{"compound": "CrMo₂WPt₄Pd₄", "space_group": "Pmm2", "method": "WC", "DOS within ~0.4 eV of EF [states/eV per atom]": 0.721, "spin polarisation in the vicinity of the Fermi level [%]": 14.94, "highest spin magnetic moment among all atomic sites [Bohr magnetons]": 2.457}
{"compound": "Rh₂Ni(101̄0)", "space_group": "P3̄m1", "system": "4.6-Å-thick slab", "method": "HSE06 hybrid DFT", "calculated energy band gap [eV]": 0.00}
{"compound": "Rb₂PuCl₆", "space_group": "P3̄m1", "method": "PBEsol+SOC", "highest spin magnetic moment among all atomic sites [Bohr magnetons]": 3.837, "maximum absolute local orbital moment [Bohr magnetons]": 3.090}
{"compound": "CoNi₂InSb(112̄0)", "space_group": "P6̄m2", "system": "8.2-Å-thick slab", "method": "r2SCAN meta-GGA", "γ_surf [J m-2]": 1.08}
{"compound": "BaCaMgMoO₆", "space_group": "F4̄3m", "method": "PET-MAD-S 1.6 (machine-learned potential)", "maximum zone-centre vibrational frequency of the computational cell [1/cm]": 823.5}
{"compound": "TaPt", "space_group": "Pmma", "system": "(001) surface, 5.0 Å film", "method": "GGA-PBEsol", "γ_surf [J m-2]": 2.58}
{"compound": "SiC₂N₄", "space_group": "Pn3̄m", "system": "Pt at the Si position (Pt_{Si}), 1-in-8 replacement", "method": "vdW-DF2", "calculated width of the largest electronic gap close to EF [eV]": 2.455, "calculated energy separation between the highest filled and lowest empty states [eV]": 0.000}
{"compound": "Au₄GeBi₂", "space_group": "P2₁/m", "method": "r2SCAN meta-GGA", "DOS within ~0.4 eV of EF [states/eV per atom]": 0.382}